crystal; symmetry; case; functional; result
Mo6AlIr; Pm-3; 1 + 1 superlattice; r²SCAN; V/N 15.3 Å^3/atom
YTaSiGe; Pmc2_1; superlattice with a 1 + 1 repeat; r²SCAN; Ge–neighbour distance averaged over the 2 closest atoms 2.508 Å
B2 MgAu; -; -; SevenNet-l3i5 (machine-learned potential); E_f -0.62 eV/atom
SrSe2; I4/mmm; -; PBEsol; computed bandgap energy 0.50 eV
MgCdSi2As4; I-4; -; r²SCAN; V/N 23.7 Å^3/atom
Zn2AlInP2S2; R3m; superlattice with a 1 + 1 repeat; SevenNet-l3i5 (machine-learned potential); bulk modulus B_0 64 GPa
In2IBr; Amm2; superlattice with a 1 + 1 repeat; r²SCAN; E_f -0.74 eV/atom
AlGaN2; P3m1; superlattice with a 1 + 1 repeat; MACE-MPA-0 (machine-learned potential); V/N 11.2 Å^3/atom